{"formula": "oxygen vacancy (V_O) close to the interface between amorphous La2O3 and amorphous SiO2", "case": "2.9 Å deep in the a-La2O3 layer measured from interface 2, bonded to 4 La", "xc": "DFT-HSE06", "remark": "one site in one model; the glass itself may hold the carrier; includes a wider rearrangement of the stack; the carrier is trapped on other atoms nearby; not converged with the cell's size; this method missed its lab check; includes rebonding", "optical (vertical) transition level ε_opt(0→+1) with respect to the valence band maximum of amorphous La2O3 [eV]": 3.48, "Franck-Condon relaxation energy in charge state +1 after the vertical transition from 0 [eV]": 0.87, "ΔQ (+1/0) [amu^½ Å]": 5.2}
{"formula": "H interstitial near the amorphous La2O3/amorphous HfO2 interface", "case": "layer: amorphous La2O3, distance from interface 2: 5.3 Å, bonded atoms: 1 La + 1 O (charge +1), 3 La (charge -1)", "xc": "DFT-HSE06", "remark": "one site in one model; a metastable level; includes a wider rearrangement of the stack; the H stays a proton, with its electrons on the stack's own atoms; this method missed its lab check; includes rebonding", "optical (vertical) transition level ε_opt(0→+1) with respect to the valence band maximum of amorphous La2O3 [eV]": 2.51, "Franck-Condon relaxation energy in charge state +1 after the vertical transition from 0 [eV]": 1.46, "ΔQ (+1/0) [amu^½ Å]": 23.1}